Simulation summary

Compound; Space group; Method; Enthalpy of formation [eV atom⁻¹]
cubic Al1 Cu1 Ir1 Mg1; F-43m, cubic; r2SCAN; -0.48
monoclinic Mg3 S2 Se2 Zn1; C2, monoclinic; LDA; -1.16